compound, symmetry, system, theory, result
Ti4VGe3 (2-1-12) surface, P-31m, -, DFT-r2SCAN, surface energy 1.96 J/m²
AuSn3Se2, I4/mmm, -, DFT-r2SCAN, calculated E_gap 0.00 eV
Cu2MoO4, I41/amd, -, HSEsol, heat of formation -1.28 eV per atom
BiInO3 (bismuth indate), Pna21, "(100) surface plane, against: GaAs", DFT-r2SCAN, semilocal IP 6.40 eV; χ (semilocal DFT) 2.93 eV
calcite-type aluminum orthoborate, R-3c, -, DFT-r2SCAN, STH binding energy 0.622 eV; self-trapped hole level depth 1.91 eV
RhGeTe, Pbca, -, r2SCAN+rVV10, average volume per atom 19.6 Å³/atom
V6MnGa, R-3m, -, DFT-r2SCAN, maximum atomic magnetic moment μ_max 1.01 μB; J_s 0.00 T; modulus of the electron spin polarization P(E_F) 0.00 %
MgZr8, I4/mmm, -, DFT-r2SCAN, ρ 6.01 g cm⁻³; energy relative to the most stable decomposition products 58 meV/atom; E_coh 5.20 eV per atom; electronic density of states at the Fermi level N(E_F) 0.99 per eV per atom
BaSn2 (01-11) surface, P-3m1, -, r2SCAN+rVV10, surface energy 0.60 J/m²
SrPtGa, Pnma, -, DFT-r2SCAN, ρ 8.91 g cm⁻³; energy relative to the most stable decomposition products 49 meV/atom; E_coh 4.30 eV per atom; electronic density of states at the Fermi level N(E_F) 0.77 per eV per atom
post-spinel NaRu2O4 (111) surface, -, -, DFT-r2SCAN, surface energy 1.40 J/m²
CaAg2Se2, P-3m1, -, DFT-r2SCAN, heat of formation -0.99 eV per atom